Calculated properties

Calculations on Ge₄Si₃C in Cm with DFT (PBEsol) yield an average volume per atom of 18.7 Å³ per atom. With DFT (PBE), we obtain for a neutral Te vacancy in a sheet of Bi2Te2S (35-atom cell) an ionisation energy of 5.17 eV.